Relaxed structures from a DFT study of Sn on Ga's site at the Ga core of the Lomer edge dislocation in GaAs (F-43m)

They can include metastable forms and reference structures, such as a clean host or a free molecule. Learned potentials proposed many of the starting structures, and made any amorphous part.

The defect in the dipole's cell (As280Ga279Sn, charge +1), relaxed in r2SCAN:
560
Lattice="19.9079 -20.1493 -2.0116 19.9108 20.1493 1.9971 0 0 16.0337" pbc="T T T"
Ga 19.932 -18.008 -0.008
As 22.021 -16.557 -0.009
As 18.064 -16.511 -0.008
Ga 24.431 -12.273 -0.01
Ga 20.439 -12.249 -0.008
Ga 16.544 -12.142 -0.007
Ga 12.631 -11.979 -0.006
As 26.51 -10.877 -0.011
As 18.531 -10.754 -0.007
As 22.451 -10.81 -0.01
As 10.616 -10.675 -0.005
As 14.638 -10.679 -0.006
Ga 8.635 -6.682 -0.005
Ga 12.599 -6.677 -0.005
Ga 16.501 -6.568 -0.007
Ga 20.371 -6.478 -0.009
Ga 24.38 -6.467 -0.011
Ga 28.469 -6.375 -0.012
Ga 32.579 -6.376 -0.013
As 10.614 -5.364 -0.005
As 6.727 -5.232 -0.005
As 14.506 -5.229 -0.006
As 18.358 -5.041 -0.009
As 22.32 -5.029 -0.009
As 26.358 -4.974 -0.011
As 34.691 -4.977 -0.013
As 30.524 -4.853 -0.012
Ga 9.421 -1.273 -0.014
Ga 11.854 -1.251 -0.005
Ga 5.493 -0.866 -0.009
Ga 1.517 -0.756 -0.004
Ga 15.701 -0.837 -0.011
Ga 19.702 -0.748 -0.008
Ga 23.733 -0.7 -0.01
Ga 37.313 -0.703 -0.015
Ga 27.821 -0.62 -0.011
Ga 33.227 -0.621 -0.013
As 19.543 -19.406 1.998
Ga 18.287 -15.096 1.997
Ga 22.251 -15.139 2.001
As 20.324 -13.671 1.996
As 24.335 -13.723 1.999
As 16.475 -13.518 1.998
Ga 18.531 -9.362 1.997
Ga 22.455 -9.364 1.995
Ga 26.5 -9.387 1.995
Ga 30.525 -9.395 1.994
Ga 10.617 -9.335 2
Ga 14.627 -9.334 1.998
As 8.607 -8.02 2
As 12.624 -8.018 1.999
As 16.579 -7.935 1.998
As 20.471 -7.9 1.996
As 24.464 -7.927 1.994
As 28.511 -7.872 1.993
Ga 10.615 -4.034 1.999
Ga 6.846 -3.879 2.001
Ga 14.396 -3.872 1.999
Ga 18.169 -3.632 1.996
Ga 22.136 -3.598 1.995
Ga 26.223 -3.519 1.993
Ga 34.824 -3.522 1.991
Ga 30.523 -3.36 1.992
As 8.785 -2.513 1.999
As 12.445 -2.523 2
As 5.107 -2.242 2.002
As 16.119 -2.222 1.997
As 20.054 -2.152 1.996
As 24.062 -2.119 1.995
As 36.985 -2.121 1.99
As 28.224 -2.023 1.993
As 32.824 -2.024 1.991
Sn 8.236 1.938 2.002
Ga 13.156 1.872 1.998
Ga 3.992 2.071 2.003
Ga 17.206 2.091 1.996
Ga 21.202 2.142 1.996
Ga 25.133 2.204 1.995
Ga 35.916 2.204 1.99
Ga 28.793 2.681 1.993
Ga 32.258 2.681 1.992
As 10.739 3.19 2
As 6.137 3.54 2.001
As 15.027 3.48 1.998
As 19.111 3.585 1.997
As 23.074 3.636 1.996
As 26.771 3.932 1.994
As 34.279 3.933 1.991
As 30.526 4.278 1.992
Ga 8.6 7.737 2
Ga 12.634 7.73 1.999
Ga 16.711 7.866 1.998
Ga 20.703 7.897 1.996
Ga 24.597 8.005 1.994
Ga 28.512 8.169 1.993
As 10.618 9.25 2
As 14.632 9.267 1.998
As 18.689 9.334 1.997
As 22.61 9.393 1.995
As 26.504 9.468 1.994
Ga 24.641 13.578 1.994
Ga 16.76 13.677 1.998
Ga 20.766 13.665 1.996
As 18.819 15.117 1.996
As 22.78 15.101 1.993
Ga 19.944 -18.006 4.002
As 22.04 -16.565 4.001
As 18.07 -16.512 4.001
Ga 24.428 -12.272 4.006
Ga 20.438 -12.248 4.001
Ga 16.544 -12.142 4.002
Ga 12.631 -11.979 4.003
As 26.509 -10.877 3.999
As 18.531 -10.754 4.002
As 22.449 -10.808 4
As 10.616 -10.675 4.004
As 14.638 -10.679 4.002
Ga 8.635 -6.682 4.005
Ga 12.599 -6.677 4.002
Ga 16.501 -6.568 4.002
Ga 20.371 -6.478 4
Ga 24.379 -6.467 3.999
Ga 28.468 -6.374 3.998
Ga 32.58 -6.376 3.997
As 10.614 -5.364 4.004
As 6.726 -5.232 4.006
As 14.506 -5.228 4.004
As 18.358 -5.041 4.001
As 22.32 -5.029 4
As 26.357 -4.974 3.998
As 34.691 -4.976 3.996
As 30.524 -4.853 3.997
Ga 9.421 -1.273 4.013
Ga 11.854 -1.25 4.004
Ga 5.492 -0.866 4.013
Ga 1.517 -0.756 4.009
Ga 15.701 -0.837 4.005
Ga 19.702 -0.748 4.001
Ga 23.733 -0.7 3.999
Ga 37.313 -0.703 3.995
Ga 27.821 -0.62 3.998
Ga 33.228 -0.621 3.996
As 13.502 0.515 4.016
As 3.656 0.688 4.017
As 17.565 0.691 4.002
As 21.592 0.743 4
As 25.626 0.816 3.999
As 35.424 0.817 3.994
As 29.283 1.344 3.997
As 31.769 1.345 3.996
Ga 10.626 4.68 4.048
Ga 6.396 4.945 4.039
Ga 14.841 4.912 4.01
Ga 18.889 5.006 4.002
Ga 22.854 5.051 4
Ga 26.681 5.304 3.998
Ga 34.371 5.305 3.996
Ga 30.526 5.577 3.997
As 8.58 6.23 4.007
As 12.665 6.228 4.008
As 16.8 6.414 4.003
As 20.816 6.475 4.001
As 24.666 6.629 3.999
As 28.517 6.836 3.998
As 32.536 6.837 3.996
Ga 14.641 10.758 4.004
Ga 18.685 10.778 4.002
Ga 22.61 10.785 3.999
Ga 26.515 10.812 3.998
As 16.677 12.218 4.002
As 20.668 12.244 4.001
As 24.563 12.212 3.998
As 12.63 12.276 4.004
Ga 19 16.545 4.001
Ga 22.96 16.504 4
As 21.083 17.992 4
As 7.732 0.462 4.114
As 19.551 -19.406 6.005
Ga 18.289 -15.096 6.005
Ga 22.255 -15.139 6.006
As 20.327 -13.673 6.004
As 24.344 -13.733 6.004
As 16.476 -13.519 6.006
Ga 18.531 -9.361 6.006
Ga 22.454 -9.363 6.005
Ga 26.5 -9.386 6.004
Ga 30.525 -9.395 6.003
Ga 10.617 -9.335 6.008
Ga 14.627 -9.334 6.006
As 8.607 -8.02 6.01
As 12.624 -8.017 6.007
As 16.579 -7.935 6.007
As 20.47 -7.9 6.005
As 24.464 -7.927 6.003
As 28.511 -7.872 6.002
Ga 10.621 -4.038 6.012
Ga 6.844 -3.875 6.01
Ga 14.393 -3.87 6.008
Ga 18.169 -3.631 6.006
Ga 22.135 -3.598 6.004
Ga 26.223 -3.519 6.002
Ga 34.825 -3.521 6
Ga 30.524 -3.359 6.001
As 8.791 -2.522 6.02
As 12.444 -2.52 6.012
As 5.111 -2.233 6.027
As 16.118 -2.222 6.01
As 20.053 -2.151 6.005
As 24.061 -2.118 6.003
As 36.987 -2.12 5.999
As 28.224 -2.023 6.002
As 32.825 -2.023 6
Ga 13.071 1.907 6.013
Ga 4.045 2.098 6.019
Ga 17.19 2.094 6.006
Ga 21.197 2.143 6.004
Ga 25.132 2.204 6.004
Ga 35.92 2.205 5.998
Ga 28.793 2.681 6.001
Ga 32.259 2.681 6
As 10.621 3.114 6.016
As 6.237 3.471 6.016
As 15.002 3.468 6.01
As 19.102 3.583 6.006
As 23.071 3.635 6.004
As 26.771 3.932 6.002
As 34.281 3.932 6
As 30.526 4.278 6.001
Ga 8.6 7.734 6.018
Ga 12.637 7.731 6.016
Ga 16.712 7.866 6.008
Ga 20.704 7.897 6.005
Ga 24.597 8.005 6.003
Ga 28.512 8.169 6.002
As 10.618 9.249 6.01
As 14.634 9.269 6.009
As 18.689 9.335 6.007
As 22.611 9.393 6.004
As 26.504 9.468 6.003
Ga 24.641 13.578 6.003
Ga 16.76 13.677 6.007
Ga 20.767 13.665 6.006
As 18.819 15.117 6.006
As 22.78 15.101 6.007
Ga 8.198 1.943 6.056
Ga 19.946 -18.004 8.009
As 22.042 -16.565 8.008
As 18.071 -16.512 8.009
Ga 24.431 -12.278 8.007
Ga 20.439 -12.249 8.008
Ga 16.545 -12.143 8.01
Ga 12.632 -11.98 8.011
As 26.51 -10.879 8.006
As 18.531 -10.755 8.01
As 22.452 -10.811 8.007
As 10.616 -10.676 8.012
As 14.638 -10.679 8.01
Ga 8.634 -6.68 8.014
Ga 12.601 -6.679 8.012
Ga 16.5 -6.567 8.011
Ga 20.37 -6.477 8.009
Ga 24.379 -6.466 8.007
Ga 28.469 -6.374 8.005
Ga 32.58 -6.376 8.005
As 10.617 -5.367 8.016
As 6.727 -5.229 8.016
As 14.505 -5.228 8.012
As 18.357 -5.041 8.01
As 22.32 -5.028 8.008
As 26.357 -4.974 8.006
As 34.692 -4.976 8.004
As 30.525 -4.853 8.005
Ga 9.406 -1.236 8.016
Ga 11.839 -1.24 8.013
Ga 5.548 -0.822 8.02
Ga 15.687 -0.826 8.011
Ga 1.533 -0.746 8.017
Ga 19.698 -0.746 8.009
Ga 23.731 -0.7 8.007
Ga 37.318 -0.701 8.003
Ga 27.82 -0.62 8.006
Ga 33.23 -0.62 8.004
As 7.752 0.528 8.026
As 13.487 0.526 8.014
As 3.674 0.693 8.018
As 17.559 0.693 8.01
As 21.589 0.743 8.008
As 25.625 0.816 8.008
As 35.427 0.817 8.002
As 29.283 1.344 8.006
As 31.769 1.345 8.004
Ga 10.617 4.646 8.022
Ga 6.402 4.921 8.02
Ga 14.834 4.912 8.014
Ga 18.887 5.006 8.01
Ga 22.853 5.051 8.008
Ga 26.681 5.304 8.006
Ga 34.372 5.305 8.004
Ga 30.527 5.577 8.005
As 8.581 6.221 8.015
As 12.654 6.217 8.013
As 16.797 6.411 8.011
As 20.815 6.474 8.009
As 24.666 6.629 8.007
As 28.517 6.835 8.006
As 32.536 6.836 8.004
Ga 14.641 10.758 8.013
Ga 18.686 10.779 8.011
Ga 22.611 10.785 8.008
Ga 26.515 10.812 8.007
As 16.677 12.219 8.012
As 20.669 12.245 8.01
As 24.563 12.213 8.008
As 12.63 12.276 8.012
Ga 19.003 16.547 8.011
Ga 22.967 16.51 8.013
As 21.086 17.994 8.012
As 19.551 -19.406 10.012
Ga 18.289 -15.096 10.012
Ga 22.255 -15.139 10.01
As 20.326 -13.673 10.012
As 24.344 -13.733 10.01
As 16.475 -13.519 10.014
Ga 18.531 -9.362 10.013
Ga 22.454 -9.363 10.009
Ga 26.5 -9.386 10.008
Ga 30.525 -9.395 10.007
Ga 10.617 -9.335 10.016
Ga 14.628 -9.336 10.014
As 8.607 -8.021 10.017
As 12.625 -8.02 10.015
As 16.579 -7.935 10.014
As 20.471 -7.9 10.012
As 24.464 -7.927 10.01
As 28.512 -7.872 10.009
Ga 10.618 -4.031 10.016
Ga 6.847 -3.866 10.017
Ga 14.391 -3.867 10.016
Ga 18.166 -3.628 10.013
Ga 22.134 -3.597 10.012
Ga 26.222 -3.518 10.01
Ga 34.827 -3.52 10.008
Ga 30.524 -3.359 10.009
As 8.793 -2.512 10.016
As 12.443 -2.515 10.016
As 5.12 -2.219 10.019
As 16.114 -2.218 10.014
As 20.052 -2.15 10.013
As 24.061 -2.118 10.012
As 36.989 -2.119 10.007
As 28.224 -2.022 10.01
As 32.826 -2.023 10.008
Ga 8.188 1.92 10.018
Ga 13.057 1.911 10.015
Ga 4.052 2.102 10.02
Ga 17.185 2.096 10.013
Ga 21.195 2.144 10.012
Ga 25.131 2.204 10.012
Ga 35.921 2.205 10.006
Ga 28.793 2.681 10.01
Ga 32.259 2.681 10.009
As 10.617 3.11 10.017
As 6.24 3.47 10.017
As 14.996 3.467 10.015
As 19.1 3.583 10.014
As 23.07 3.635 10.013
As 26.771 3.932 10.01
As 34.282 3.932 10.008
As 30.526 4.277 10.009
Ga 8.6 7.73 10.017
Ga 12.634 7.724 10.016
Ga 16.71 7.865 10.015
Ga 20.703 7.897 10.013
Ga 24.597 8.005 10.011
Ga 28.512 8.169 10.01
As 10.618 9.247 10.016
As 14.631 9.266 10.015
As 18.688 9.334 10.014
As 22.61 9.393 10.012
As 26.504 9.468 10.011
Ga 24.643 13.58 10.012
Ga 16.762 13.679 10.015
Ga 20.769 13.667 10.015
As 18.821 15.118 10.015
As 22.783 15.103 10.017
Ga 19.943 -18.006 12.016
As 22.04 -16.565 12.014
As 18.07 -16.512 12.017
Ga 24.428 -12.272 12.008
Ga 20.438 -12.248 12.015
Ga 16.544 -12.142 12.018
Ga 12.631 -11.98 12.019
As 26.509 -10.877 12.012
As 18.531 -10.754 12.018
As 22.449 -10.808 12.014
As 10.616 -10.676 12.021
As 14.638 -10.679 12.019
Ga 8.634 -6.68 12.02
Ga 12.601 -6.679 12.018
Ga 16.501 -6.567 12.018
Ga 20.371 -6.478 12.016
Ga 24.379 -6.467 12.014
Ga 28.469 -6.374 12.013
Ga 32.58 -6.376 12.012
As 10.617 -5.367 12.017
As 6.727 -5.229 12.019
As 14.506 -5.228 12.019
As 18.358 -5.041 12.016
As 22.32 -5.028 12.016
As 26.357 -4.974 12.014
As 34.692 -4.976 12.012
As 30.525 -4.853 12.013
Ga 9.406 -1.236 12.016
Ga 11.839 -1.24 12.019
Ga 5.548 -0.822 12.018
Ga 15.687 -0.826 12.017
Ga 1.533 -0.746 12.023
Ga 19.698 -0.746 12.017
Ga 23.731 -0.7 12.016
Ga 37.318 -0.701 12.011
Ga 27.82 -0.62 12.014
Ga 33.23 -0.62 12.012
As 7.752 0.528 12.011
As 13.487 0.526 12.016
As 3.674 0.693 12.021
As 17.559 0.693 12.016
As 21.589 0.743 12.016
As 25.625 0.816 12.016
As 35.427 0.817 12.01
As 29.283 1.344 12.014
As 31.769 1.345 12.013
Ga 10.617 4.646 12.012
Ga 6.402 4.921 12.015
Ga 14.834 4.912 12.016
Ga 18.887 5.006 12.017
Ga 22.853 5.051 12.017
Ga 26.681 5.304 12.014
Ga 34.372 5.305 12.012
Ga 30.527 5.577 12.013
As 8.581 6.221 12.019
As 12.654 6.217 12.019
As 16.797 6.411 12.018
As 20.815 6.474 12.017
As 24.666 6.629 12.015
As 28.517 6.835 12.014
As 32.536 6.836 12.012
Ga 14.641 10.758 12.018
Ga 18.686 10.779 12.018
Ga 22.611 10.785 12.016
Ga 26.515 10.812 12.015
As 16.677 12.219 12.019
As 20.669 12.244 12.017
As 24.564 12.212 12.015
As 12.63 12.276 12.02
Ga 19.007 16.55 12.018
Ga 22.977 16.519 12.017
As 21.091 17.997 12.017
As 19.543 -19.406 14.02
Ga 18.287 -15.096 14.02
Ga 22.25 -15.139 14.015
As 20.324 -13.671 14.02
As 24.334 -13.723 14.014
As 16.475 -13.519 14.023
Ga 18.531 -9.362 14.022
Ga 22.455 -9.364 14.019
Ga 26.5 -9.387 14.017
Ga 30.525 -9.395 14.016
Ga 10.617 -9.334 14.024
Ga 14.627 -9.334 14.023
As 8.607 -8.02 14.025
As 12.624 -8.017 14.024
As 16.579 -7.935 14.022
As 20.471 -7.9 14.021
As 24.464 -7.927 14.019
As 28.512 -7.872 14.018
Ga 10.621 -4.038 14.02
Ga 6.844 -3.875 14.025
Ga 14.393 -3.87 14.023
Ga 18.169 -3.631 14.02
Ga 22.135 -3.598 14.02
Ga 26.223 -3.519 14.018
Ga 34.825 -3.521 14.016
Ga 30.524 -3.36 14.017
As 8.792 -2.522 14.012
As 12.444 -2.52 14.02
As 5.111 -2.233 14.011
As 16.118 -2.222 14.018
As 20.054 -2.151 14.02
As 24.061 -2.119 14.02
As 36.987 -2.12 14.014
As 28.224 -2.023 14.018
As 32.825 -2.024 14.016
Ga 8.198 1.943 13.98
Ga 13.071 1.907 14.017
Ga 4.045 2.098 14.02
Ga 17.19 2.094 14.02
Ga 21.197 2.143 14.021
Ga 25.132 2.204 14.02
Ga 35.92 2.205 14.014
Ga 28.793 2.681 14.018
Ga 32.259 2.681 14.017
As 10.62 3.114 14.017
As 6.237 3.471 14.02
As 15.002 3.468 14.02
As 19.102 3.583 14.021
As 23.071 3.635 14.021
As 26.771 3.932 14.019
As 34.281 3.933 14.016
As 30.526 4.278 14.018
Ga 8.6 7.734 14.016
Ga 12.637 7.731 14.016
Ga 16.712 7.866 14.021
Ga 20.704 7.897 14.021
Ga 24.597 8.005 14.019
Ga 28.512 8.169 14.018
As 10.618 9.249 14.023
As 14.633 9.269 14.022
As 18.689 9.334 14.022
As 22.611 9.393 14.02
As 26.504 9.468 14.019
Ga 24.643 13.58 14.019
Ga 16.761 13.678 14.023
Ga 20.769 13.667 14.02
As 18.821 15.118 14.021
As 22.783 15.103 14.017
As 7.731 0.463 15.923
As 13.502 0.514 16.014
As 3.656 0.688 16.022
As 17.565 0.691 16.024
As 21.592 0.743 16.024
As 25.626 0.816 16.024
As 35.424 0.817 16.018
As 29.283 1.344 16.022
As 31.769 1.345 16.021
Ga 10.626 4.68 15.986
Ga 6.396 4.946 15.996
Ga 14.841 4.912 16.02
Ga 18.889 5.006 16.025
Ga 22.854 5.051 16.025
Ga 26.681 5.304 16.023
Ga 34.371 5.305 16.02
Ga 30.527 5.577 16.022
As 8.58 6.23 16.027
As 12.664 6.227 16.023
As 16.8 6.414 16.026
As 20.816 6.475 16.025
As 24.666 6.629 16.024
As 28.517 6.836 16.023
As 32.536 6.837 16.021
Ga 14.641 10.758 16.027
Ga 18.685 10.779 16.026
Ga 22.611 10.785 16.024
Ga 26.515 10.812 16.023
As 16.677 12.218 16.027
As 20.669 12.244 16.024
As 24.563 12.213 16.023
As 12.63 12.276 16.028
Ga 19.003 16.547 16.025
Ga 22.967 16.51 16.021
As 21.086 17.994 16.022
